Computed values

Crystal, Space group, System, Theory, Remark, Result
InGaZnO4 (amorphous), -, O atom (of those within 4 Å) whose 1s level changes most at an O vacancy (charge 0), r²SCAN ΔSCF, not checked against measurements; a learned potential made the glass; some sites may ionize in a larger cell; some sites include a lasting rearrangement of the glass, "core-level O 1s binding-energy shift (relative to its element's mean in the defect-free film, mean over the 5 sites where it's bonded to 1 In, 1 Ga and 2 Zn) 0.23 eV; core-level O 1s binding-energy shift (relative to its element's mean in the defect-free film, mean over the 4 sites where it's bonded to 1 In and 3 Zn) -0.28 eV"
"1,3-dimethylimidazol-2-ylidene adsorbed on bare Cu2O(111)", -, "coverage 0.81 per nm², reacted: C5H8N2O (with O from the surface, unbound)", rev-vdW-DF2//r²SCAN+rVV10, other products may be lower, reactive adsorption energy from the gas (negative if exothermic) -2.67 eV
gas-phase dissociative ionization e⁻ + 4-CF3C6H4NH2 → C6H6N⁺ (SMILES Nc1cc[c]cc1) + CF3 + 2 e⁻, -, parent molecule: 4-(trifluoromethyl)aniline, B2GP-PLYP-D3(BJ)//ωB97X-D3(BJ), this method's mean absolute error is over its lab check's limit, thermochemical threshold energy at 0 K 12.47 eV
interstitial hydrogen in amorphous gallium zinc oxide (Ga:Zn = 5:1), -, "realization no. 6 of the 174-atom cell, electron chemical potential at the CBM, atomic reference ½H2", HSE, "a learned potential made the glass; the activation energy is too high, to judge by measurements", lowest formation energy plus long-range migration barrier (charge +1) 1.11 eV
"SiO2 (amorphous, Si:OH = 6:1, model formula Si36O75H6)", -, "reaction Si-OH + HF → Si-F + H2O of one molecule with one Si-OH bond, at one 1.6 Å bond picked for a low product, with the attacked Si bonded to 4 O, and the leaving O to 1 H and 1 Si at an angle of 118° to the bond, in the product", r²SCAN+rVV10, the glass is a bond-switching model, Bader charge of the attacked Si 3.28 e; Bader charge of the molecule's F -0.85 e
Cu(acac)2 adsorbed on Al-terminated θ-CuAl2(001) precovered with 15.9 Al per nm², -, "1.83 nm² cell, acac: acetylacetonate", r²SCAN+rVV10//rev-vdW-DF2, the same calculation in rev-vdW-DF2 missed its lab check on clean surfaces; a bond is so stretched that an adsorbate may be little more than its pieces; an adsorbed state may be short-lived; it may split as it lands, adsorption energy (negative if bound) -4.38 eV; change in adsorption energy from the clean surface (positive if weaker) 0.11 eV
4H-SiC, -, "substitutional cobalt impurity at the silicon site, at the h site of Si, total magnetic moment 4 μ_B for q = -1 and 3 μ_B for q = -2", HISS, "the spin is unsure; such barriers missed their lab check, and real ones can be far lower", classical capture barrier from the configuration-coordinate curves (electron capture at charge -1) 1.87 eV; Marcus capture barrier (electron capture at charge -1) 1.70 eV; Marcus capture barrier (hole capture at charge -2) 2.30 eV
ZrHfO4, "Pc, monoclinic", "substitutional copper impurity at the hafnium site, polar orthorhombic phase, Hf and Zr in alternate (001) planes, charge 0, spin 3/2, about C1 symmetry, nucleus: Hf with 7 O at 2.01 to 2.36 Å, 4.01 Å from the atom with the most spin", HSE, "a lower, rearranged state exists", net spin on the atom (in its Voronoi cell) -0.009 electrons; net d spin on the atom (in its PAW sphere) -0.009 electrons